{"formula": "α-Li2O", "case": "(111) facet, 7.9 Å film", "xc": "DFT-r2SCAN", "ionization potential [eV]": 4.14}
{"formula": "alpha-CdSO4", "sg": "No. 31", "case": "(100) facet, 6.6 Å film", "xc": "PBE+D3", "ionization potential [eV]": 7.43}